With r2SCAN, we obtain for the Zr-Ir-Cu-Al compound Zr₃IrCu₂Al₃ in #189 a ρλ along the worst axis of 21.5 ×10⁻¹⁶ Ω m².

With r2SCAN, we obtain for the Ba-Mg-Zn compound Ba₂Mg₁₂Zn₇ in #174 a ρλ along the worst axis of 32.0 ×10⁻¹⁶ Ω m².

Calculations on Ba3CrN3 in Cmcm with r2SCAN yield a ρλ along the worst axis of 75.1 ×10⁻¹⁶ Ω m².

Calculations on the Ti-Rh-Zn compound TiRh₃Zn₂ in #65 with r2SCAN yield a ρλ along the worst axis of 23.5 ×10⁻¹⁶ Ω m².

Calculations on the Co-Pt-Zn compound CoPt₅Zn₄ in #123 with r2SCAN yield a ρλ along the worst axis of 13.1 ×10⁻¹⁶ Ω m² and a transport spin polarization of 37 %.

With r2SCAN, we obtain for the Ca-Sc-Mg compound CaScMg₆ in #187 a ρλ along the worst axis of 15.3 ×10⁻¹⁶ Ω m².

Calculations on the Hf-Co-Al compound HfCo₆Al₅ in #65 with r2SCAN yield a ρλ along the worst axis of 47.7 ×10⁻¹⁶ Ω m².

With r2SCAN, we obtain for the Fe-Rh-Ir compound Fe₆RhIr in #123 a ρλ along the worst axis of 14.4 ×10⁻¹⁶ Ω m² and a transport spin polarization of 53 %.

With r2SCAN, we obtain for Nb2Mn5AlB2 in P4/mbm a ρλ along the worst axis of 41.3 ×10⁻¹⁶ Ω m² and a transport spin polarization of 40 %.

With r2SCAN, we obtain for the Zr-Nb-Au compound ZrNbAu in #129 a ρλ along the worst axis of 16.7 ×10⁻¹⁶ Ω m².

Calculations on AgTe₂Se in #139 with r²SCAN+rVV10 yield a ρλ along the worst axis of 15.8 ×10⁻¹⁶ Ω m².

With r2SCAN, we obtain for chromium aluminum silicide (Cr₄Al₈Si₃) in #2 a ρλ along the worst axis of 131 ×10⁻¹⁶ Ω m².